Simulation summary

crystal & space group & system & theory & remark & result \\
\hline
ordered Hf0.8Zr0.2C & I4/mmm, tetragonal & (110) surface plane, t_film = 9.2 Å & r2SCAN+SOC & - & work function φ 4.02 eV \\
Zn2Au4YMg & R-3m, rhombohedral & (11-20) surface plane, t_film = 4.5 Å & PBEsol & - & specific surface energy 1.06 J/m2 \\
Bi3Zn2Ca2 & P-1, triclinic & neutral Ca antisite on the Zn site (site 2 of 2), supercell size: 28 atoms & HSE06 & doubtful: the average over energy may be far from the value at the Fermi level itself, and can even change the other way & near-Fermi-level density of states (DOS, window half-width ≈ 0.4 eV) 0.051 states/eV per atom \\
CoAgK2H6 & P-3m1, trigonal & neutral Co self-interstitial, supercell size: 30 atoms & PBEsol & - & net spin magnetisation per cell 1 μ_B; maximum atom-resolved spin moment 0.964 μ_B \\
BeHg4Te5 & - & (010) film, about 9 Å thick (on the ordered crystal's own axes) & r2SCAN & - & ionization potential (IP) 5.14 eV \\
Nb5Si3 & Fmmm, orthorhombic & Ga atom occupying a Nb lattice site (site 1 of 3), substituted fraction x = 1/20 & r2SCAN & - & unit cell dimension a 9.265 Å; b 9.273 Å; cell parameter along the c axis 11.91 Å; average distance from the dopant site to its 4 nearest neighbors 2.540 Å; per-atom volume change ΔV/V0 -0.734 % \\
ordered K0.5Li0.5Br & Cmcm, orthorhombic & neutral Li vacancy, supercell size: 32 atoms & DD-r2SCANH & - & theoretical largest gap near EF 5.790 eV; net spin magnetisation per cell 1 μ_B; maximum atom-resolved spin moment 0.246 μ_B \\
Ga4N3P & - & (11-20)-oriented slab, slab thickness of about 8 Å, indexed in the ordered cell, P atoms nearest the surface replaced with As & HSE12 & - & electron affinity (EA) 3.79 eV \\
Sn2Ca6NS & Fm-3m, cubic & Al atom occupying a Sn lattice site, substituted fraction x = 1/8 & PET-MAD-S 1.6 (machine-learned potential) & - & substitution energy E_sub 1.85 eV \\
AlV2TaNb2 & C2/m, monoclinic & - & SCAN & doubtful: it includes the strain energy of another functional's geometry & enthalpy of mixing ΔH_mix from the R-3m end members Nb2V3Al and Nb2Ta3Al -7.200 meV/atom \\
KSb2Se4 & P-1, triclinic & - & B1WC & - & theoretical largest gap near EF 1.651 eV; theoretical energy of the lowest unoccupied state relative to the highest occupied state 1.651 eV \\
In5NP4 & Cm & neutral In vacancy (site 2 of 5), 30-atom cell, from the pure elements & LAK & doubtful: it includes the strain energy of another functional's geometry & E_form 4.67 eV \\
AlFe & Imma, orthorhombic & (110) surface plane, t_film = 9.6 Å & rMS-RPBEl & - & magnetic moment 1.09 μ_B/atom \\
ZrAu & P4/nmm & (001) surface, 12.6 Å film & r2SCAN+SOC & - & near-Fermi-level density of states (DOS, window half-width ≈ 0.2 eV) 0.687 states/eV per atom \\
Rh2Si & Pnma, orthorhombic & (010) surface plane, t_film = 7.8 Å & HSEsol & - & work function φ 4.96 eV \\
VHf6CN6 & I4/mmm, tetragonal & - & r2SCAN+SOC & - & near-Fermi-level density of states (DOS, window half-width ≈ 0.4 eV) 0.365 states/eV per atom \\